[r²SCAN+rVV10 and r²SCAN] cubic magnesium telluride (F-43m): largest longitudinal e = 0.17 C/m², largest longitudinal d = 4.5 pC/N, largest shear d = 7.8 pC/N, size of hydrostatic d = 0.0 pC/N, largest longitudinal g = 69.3 mV m/N, largest thickness coupling k2 = 0.7 %